DFT results

[vdW-DF-C09] CaSnO3 in R-3: E_form = -2.49 eV per atom
[MACE-MPA-0 (machine-learned potential)] Ni3CuPd4Mn in Fmm2: E_form = -0.07 eV per atom
[r2SCAN+D3(BJ)-ATM] CsK2Li3Se3O12 in Imm2: E_form = -1.54 eV per atom
[HSE06] Ni2MoTi3 in P4/mmm (remark: doubtful: it includes the strain energy of another functional's geometry): E_form = -0.25 eV per atom
[PBEsol] rubidium copper trichloride in I4/mmm: E_form = -1.19 eV per atom
[r2SCAN+SOC] HfPo in P63/mmc (remark: doubtful: it includes the strain energy of another functional's geometry): E_form = -0.04 eV per atom
[MACE-MPA-0 (machine-learned potential)] Mg3Y3PdCuGa in P-6: E_form = -0.48 eV per atom
[HSE06] Sc8AlInSe2S4 in C2/m: E_form = -1.49 eV per atom
[TM] HgLiFrS2 in I-4m2 (remark: doubtful: it includes the strain energy of another functional's geometry): E_form = -0.95 eV per atom
[r²SCAN] A15 niobium-germanium in Pm-3n: E_form = -0.34 eV per atom
[PBEsol] CuPt3Co3 in R3m: E_form = 0.06 eV per atom
[r²SCAN] Sn4TiSe10 in C2/m, 2D sheet, layer number N = 1 (remark: doubtful: it includes the strain energy of another functional's geometry): E_form = -0.55 eV per atom